DFT results

r²SCAN gives TaNi2B4 (Immm) an interband contribution to ε2 at 0.5 eV of 27, an interband contribution to ε2 at 0.75 eV of 22, an interband contribution to ε2 at 1 eV of 22, an interband contribution to ε2 at 1.25 eV of 23, an interband contribution to ε2 at 1.5 eV of 25 and an interband contribution to ε2 at 2 eV of 21.
HSE06 gives C28H36S2 (P-1) a calculated lowest direct bandgap of 3.39 eV and a calculated SOC-corrected band gap of 3.37 eV.
r²SCAN gives Al2ZnLa4 (R-3m) an interband contribution to ε2 at 0.5 eV of 57, an interband contribution to ε2 at 0.75 eV of 37, an interband contribution to ε2 at 1 eV of 35, an interband contribution to ε2 at 1.25 eV of 37, an interband contribution to ε2 at 1.5 eV of 27 and an interband contribution to ε2 at 2 eV of 19.
r²SCAN gives Sn7CuZr10 (P-31m) a ΔHf of -0.6 eV atom⁻¹.
r²SCAN predicts that Ga8AuMg2 (P4/mmm) has a DOS(EF) of 0.39 per eV per atom.
r²SCAN gives Cu5Pd6As (Immm) an average QTAIM charge of Pd of -0.23 e, an average QTAIM charge of Cu of 0.24 e and an average QTAIM charge of As of 0.21 e.
r²SCAN gives K3RbF4 (Cmmm) a volume of 20 Å3/atom.
r²SCAN gives Hf2ScB6 (P6/mmm) a number of electrons in occupied 3d states per Sc atom of 1.9, a normalized first moment of the occupied Sc 3d projected density of states about EF of -2.78 eV, a number of electrons in occupied 5d states per Hf atom of 3.0, a normalized first moment of the occupied Hf 5d projected density of states about EF of -3.48 eV, a number of electrons in occupied 2p states per B atom of 2.5 and a normalized first moment of the occupied B 2p projected density of states about EF of -4.29 eV.
r2SCAN+rVV10 predicts that TlEuI3 (Cmcm) has an electron effective mass of 0.52 m_e.
r²SCAN gives CsPaO3 (Pm-3m) a shortest Pa–O bond length of 2.21 Å and a shortest Cs–O bond length of 3.13 Å.
r²SCAN gives Mo2NbTa2 (C2/m) a calculated SOC-corrected band gap of 0.00 eV.
HSE06 predicts that MoScO4 (Pbcn) has a max abs(m) in Mo atomic spheres of 0.52 Bohr magnetons.